Simulation summary

Br$_{4}$CsInRb$_{2}$ (space group No. 10), +2.4% uniaxial deformation along [010] | PET-MAD-S 1.6 (machine-learned potential) | energy relative to the unstrained cell 1.052 meV/atom | uniaxial stress, positive in tension 0.319 GPa
Br$_{8}$HfZr$_{3}$ (space group No. 160), same cell size and shape as HfZr$_{3}$Cl$_{8}$ | GLLB-SC | theoretical band gap 0.90 eV
Heusler NbNi$_{2}$Sn | rMS-RPBEl | density of states within about 0.2 eV of the Fermi level 0.522 states/eV per atom | mean Fermi velocity 4.140 10⁵ m/s
Hg$_{3}$Se$_{4}$Zn (space group No. 121) | r2SCAN | lowest optical phonon at the zone centre (negative if imaginary) 19.91 cm⁻¹